rutile SnO2 [P42/mnm], Mn on Sn's site, charge 0, spin 3/2, about D2h symmetry by PBEsol on HSE06 geometries => summed spin population Σρ(Mn) 2.77 electrons, summed spin population Σρ(O) 0.20 electrons, summed spin population Σρ(Sn) 0.03 electrons